Simulation summary

| compound | case | method | remark | ²⁷Al isotropic hyperfine coupling constant [MHz] | ²⁷Al anisotropic hyperfine constant b (A∥ = a + 2b) [MHz] |
|---|---|---|---|---|---|
| AlN | Al-site Si paired with Al-site B, charge 0, spin 1/2, about C1 symmetry, nucleus: Al with 4 N at 1.89 to 1.92 Å, 3.11 Å from the atom with the most spin | DFT-HSE06 | the isotropic part lacks core polarization | 22.8 | 1.53 |